First-principles data

Compound, Case, Method, Result
low-cristobalite SiO₂(101) carrying 4.9 single silanol (≡Si–OH) sites per nm², "etch step (*O)TiF3 + HF(g) + H2O(g) → *OH + H2O(g) + TiF4(g) (HF breaking the last Ti-O back bond, with H2O as the proton's relay; once the site has reacted with 2 HF; Ti in place of the reacting Si atom; the site also has a dative bond to *OH), periodic slab with a lateral area of 1.63 nm²", r2SCAN+rVV10, zero-point correction to the co-adsorption energy of both molecules before reaction 0.18 eV
β-Si₃N₄(0001) with a NH₂ coverage of 6.0 nm⁻² and a NH coverage of 6.0 nm⁻², "etch step (*N)2(*NH)SiF + HF(g) + H2O(g) → (*N)(*NH)SiF2 + *NH + H2O(g) (HF breaking the Si-N back bond (to *N), with H2O as the proton's relay), lateral cell area of 1.50 nm²", r2SCAN+rVV10, zero-point correction to the co-adsorption energy of both molecules before reaction 0.16 eV; zero-point correction to the reaction energy (from the separated reactants to the separated products) 0.12 eV